Calculated properties

When the band of the O-H stretch of hydrogen-bonded OH bonded to Si (the 3rd highest in wavenumber of 3 such; one mode per cell) at the reacting site after the step O-H* + Si(nPr)(OMe)3 → O-Si(nPr)(OMe)2* + MeOH on α-cristobalite SiO2(101) surface with 4.9 single silanol groups per nm² (1.6 nm² cell) is calculated with rev-vdW-DF2 (remark: not checked against measurements; the product may have lower forms), the IR band intensity per simulation cell (electric field along the surface normal) is 260 km/mol.